Simulation summary

| crystal | system | method | remark | result |
|---|---|---|---|---|
| a Si dangling bond (backed by three O) with added CH3 near the interface of SiO2 on Si(001) | 3.1 Å into the amorphous SiO2 from interface 1 | r²SCAN | one site in one model; this method missed its lab check | length of the C-H bond, charge 0 1.089 Å; harmonic C–H stretching wavenumber in charge state 0 3113 cm^-1; anharmonic carbon-hydrogen stretching wavenumber, charge 0 3001 cm^-1; harmonic C–deuterium stretch wavenumber, q = 0 2285 cm^-1; anharmonic C-D LVM wavenumber, q = 0 2224 cm^-1 |
| gaseous nPrCOOH | name: butyric acid | ωB97X-D3(BJ) | - | distance between bonded carbon and hydrogen atoms 1.102 Å; smallest carbon-carbon bond distance 1.512 Å; d_max(C–C bond) 1.528 Å; minimum bond length d_min(C–O) 1.206 Å; longest bonded C–O distance 1.355 Å; distance between bonded oxygen and hydrogen atoms 0.971 Å |
| gaseous MeSO3H⁺ | doublet, cation of: methanesulfonic acid | ωB97X-D3(BJ) | - | distance between bonded carbon and hydrogen atoms 1.093 Å; C–S distance 1.733 Å; minimum bond length d_min(S–O) 1.464 Å; longest bonded S–O distance 1.529 Å; distance between bonded oxygen and hydrogen atoms 0.980 Å |
| gaseous c-C6H12 | name: cyclohexane | ωB97X-D3(BJ) | - | distance between bonded carbon and hydrogen atoms 1.106 Å; r(C–C) 1.532 Å |
| gaseous Me2S2⁺ | doublet, cation of: dimethyl disulfide | ωB97X-D3(BJ) | - | distance between bonded carbon and hydrogen atoms 1.090 Å; distance between bonded carbon and sulfur atoms 1.800 Å; S–S separation 1.967 Å |
| gaseous CH2CN⁺ | singlet, cation of: cyanomethyl radical | ωB97X-D3(BJ) | - | distance between bonded carbon and hydrogen atoms 1.093 Å; C–C separation 1.368 Å; distance between bonded carbon and nitrogen atoms 1.167 Å |
| gaseous Et2S2⁺ | doublet, cation of: diethyl disulfide | ωB97X-D3(BJ) | - | distance between bonded carbon and hydrogen atoms 1.100 Å; r(C–C) 1.524 Å; distance between bonded carbon and sulfur atoms 1.813 Å; S–S separation 1.965 Å |
| gaseous triazole⁺ | doublet, cation of: 1,2,4-triazole | ωB97X-D3(BJ) | - | distance between bonded carbon and hydrogen atoms 1.083 Å; minimum bond length d_min(C–N) 1.319 Å; longest bonded C–N distance 1.424 Å; distance between bonded nitrogen and hydrogen atoms 1.019 Å; r(N–N) 1.276 Å |
| C dangling bond with three Si neighbors and an added H atom near the polar 4H-SiC/SiO2 interface in model 3 | 0.9 Å into the 4H-SiC from interface 2, the C face, (000-1), of 4H-SiC against SiO2 | r²SCAN | one site in one model; this method missed its lab check | length of the C-H bond, charge 0 1.095 Å; harmonic C–H stretching wavenumber in charge state 0 3047 cm^-1; anharmonic carbon-hydrogen stretching wavenumber, charge 0 2929 cm^-1; harmonic C–deuterium stretch wavenumber, q = 0 2237 cm^-1; anharmonic C-D LVM wavenumber, q = 0 2173 cm^-1 |
| gaseous (CH2SiH2)3 | name: 1,3,5-trisilacyclohexane | ωB97X-D3(BJ) | - | distance between bonded carbon and hydrogen atoms 1.104 Å; distance between bonded carbon and silicon atoms 1.869 Å; distance between bonded silicon and hydrogen atoms 1.490 Å |